Computed values

compound, space group, system, theory, mean atomic volume [Å³ per atom]
HfZr2S6, P-3m1, -, MACE-MPA-0 (machine-learned potential), 18.4
Cd2ZnTe3, I-4m2, at 4 GPa, DFT-PBEsol, 29.7